DFT results

[optB88-vdW//rev-vdW-DF2] reaction Ir(Me-amd)(CO)2* → Ir(CO)2* + Me-amd* on Ir(111) precovered with 7.4 O per nm², 1.61 nm² cell, Me-amd: N,N'-dimethylacetamidinate (remark: the same calculation in rev-vdW-DF2 missed its lab check on clean surfaces' barriers; DFT didn't follow the whole path; it binds differently on the clean surface): ETS(covered) − ETS(clean), both relative to the gas phase = 1.70 eV
[r2SCAN+rVV10//rev-vdW-DF2] reaction Ru(MeCp)2* → Ru(MeCp)* + (MeCp)* on Ru(0001) precovered with 7.5 O per nm², 1.59 nm² of surface per periodic cell (remark: the same calculation in rev-vdW-DF2 missed its lab check on clean surfaces' barriers; the clean surface was searched harder than the layer; DFT didn't follow the whole path; the clean surface's value is doubtful): ETS(covered) − ETS(clean), both relative to the gas phase = 0.67 eV
[RPBE//rev-vdW-DF2] the reaction H2O* → OH* + H* on Rh(111) precovered with 2.5 Me-amd per nm², 1.57 nm² cell, Me-amd: N,N'-dimethylacetamidinate (remark: it binds differently on the clean surface; the clean surface's cell may differ in width): ETS(covered) − ETS(clean), both relative to the gas phase = 0.16 eV
[r2SCAN+rVV10//rev-vdW-DF2] the reaction CH3CH2I* → C2H5* + I* on Mo(110) precovered with 2.3 (Cp) per nm², 1.75 nm² cell (remark: the same calculation in rev-vdW-DF2 missed its lab check on clean surfaces' barriers; the clean surface's cell may differ in width): ETS(covered) − ETS(clean), both relative to the gas phase = 0.16 eV
[optB88-vdW//rev-vdW-DF2] SiH₃N(CH₃)₂(ad) → SiH₂N(CH₃)₂(ad) + H(ad) on Ni/Si-terminated NiSi(111) precovered with CO at 8.6 × 10¹⁴ cm⁻², 1.16 nm² of surface per periodic cell (remark: the same calculation in rev-vdW-DF2 missed its lab check on clean surfaces' barriers; the barrier may be too high, as the path starts above the reactants' lowest state; the surface itself rearranges; the layer rearranges into a higher form than its reference, and a lower one may exist; it binds differently on the clean surface; the clean surface's value is doubtful): ETS(covered) − ETS(clean), both relative to the gas phase = 1.48 eV
[RPBE//rev-vdW-DF2] Cl transfer to the surface (Al(CH₃)₂Cl* → Al(CH₃)₂* + Cl*) on the Al-terminated Al₃Ti(110) slab with a preadsorbed F layer of 15.0 atoms nm⁻², 1.4 nm² of surface per periodic cell (remark: the layer has a lower arrangement that the search missed; the surface itself rearranges; the layer rearranges into a higher form than its reference, and a lower one may exist; may include a further rebuilding of the surface; only an estimate, as no saddle converged; it binds differently on the clean surface; the clean surface's value is doubtful): ETS(covered) − ETS(clean), both relative to the gas phase = 0.00 eV
[r2SCAN+rVV10//rev-vdW-DF2] reaction Ru(chd)(CO)3* → Ru(chd)(CO)2* + CO* on Al-terminated RuAl(100) precovered with 22.3 Ru per nm², 1.61 nm² cell, chd: 1,3-cyclohexadiene (remark: the same calculation in rev-vdW-DF2 missed its lab check on clean surfaces' barriers; the barrier may be too high, as the path starts above the reactants' lowest state; may include the slab's own magnetism; the search may have missed a lower arrangement of the layer; it binds differently on the clean surface): ETS(covered) − ETS(clean), both relative to the gas phase = -4.11 eV
[RPBE//rev-vdW-DF2] Br transfer to the surface (MoOBr₂* → MoOBr* + Br*) on the Si-terminated Mo₃Si(110) slab with a preadsorbed O layer of 11.8 atoms nm⁻², 1.35 nm² of surface per periodic cell (remark: the layer has a lower arrangement that the search missed; the saddle has no imaginary mode on a rigid slab; the surface itself rearranges; the layer rearranges into a higher form than its reference, and a lower one may exist): ETS(covered) − ETS(clean), both relative to the gas phase = 1.91 eV